Simulation summary

1. Ba1 Cu2 Si1 (#59): HSE12s N(E) within ~0.4 eV of EF 0.275 states/eV per atom
2. S1 Sc2 (#129), neutral Sc monovacancy (5-fold site), 24-atom cell: r²SCAN+D3(BJ) N(E) within ~0.4 eV of EF 0.695 states/eV per atom
3. LaVO4 (I41/a), Cl substituting for O, 6.25% Cl: PBEsol net magnetic moment of the simulation cell (spin only) 1 μ_B, max. atomic spin moment ms 0.622 μ_B
4. sodium aurate (100) surface (#63), 5.4 Å film: HSE06 electron affinity (EA) 3.23 eV
5. Ir1 Y3 (100) surface (#62), 10.7 Å film: r2SCAN electron work function 3.09 eV
6. Ag1 Pd1 Zr4 (#123), neutral Pd monovacancy, 24-atom cell: MS-B86bl N(E) within ~0.4 eV of EF 0.701 states/eV per atom
7. N6 Zn1 (#5): HISS theoretical maximum bandgap in the neighbourhood of the Fermi energy 5.884 eV, theoretical electronic gap between occupied and empty levels 5.884 eV
8. CaHgBr2 (R-3m): MS-PBEl theoretical band gap 3.57 eV
9. Mg1 Pd2 (001) surface (#62), 12.2 Å film: HISS electron work function 4.06 eV
10. Al4 Fe3 (#139): PBEsol N(E) within ~0.2 eV of EF 0.391 states/eV per atom, spin polarization around the Fermi energy 29.67 %, max. atomic spin moment ms 1.815 μ_B
11. HfRuFeGa (F-43m), (110) surface, 4.3 Å film: r2SCAN electron work function 3.94 eV
12. B1 C3 Co8 (#12): r2SCAN N(E) within ~0.4 eV of EF 0.755 states/eV per atom, spin polarization around the Fermi energy -53.78 %, max. atomic spin moment ms 0.859 μ_B, Poisson's ratio (Hill) 0.338, longitudinal sound velocity vl (polycrystalline) 6.489 km/s, transverse elastic wave velocity in the polycrystal 3.208 km/s